BaSiN₂ (No. 64), at 300 K by DFT-r2SCAN → median phonon group velocity (heat-carrying modes, minimum-κ direction) 1.8 km s⁻¹, median heat-carrier lifetime in the least thermally conductive direction 24 ps